Calculated properties

Task: estimate the HSEsol result for Li₂AuAs (space group C2/c, #15).
Answer: calculated band gap 0.59 eV

Task: estimate the HSE06 result for Na₂NiBr₄ (space group Cmmm, #65).
Answer: calculated band gap 3.70 eV